{"compound": "amorphous-phase Al₂O₃", "system": "reaction Al-O + HBr → Al-Br + H-O of one molecule with one Al-O bond, at one 1.88 Å bond picked for a low transition state, with the attacked Al bonded to 5 O, and the leaving O to 3 Al at angles of 94° and 131° to the bond, in the product", "method": "r2SCAN+rVV10", "remark": "a learned potential made the glass; other bonds change too; the molecule falls apart with no barrier; the attacked bond doesn't fully break", "distance between the attacked Al and the leaving O [Å]": 2.29, "r(Al_attacked–Br_molecule) [Å]": 2.64, "interatomic distance between the reacting molecule's Br and the migrating H [Å]": 2.33, "leaving O–transferred H separation [Å]": 0.98}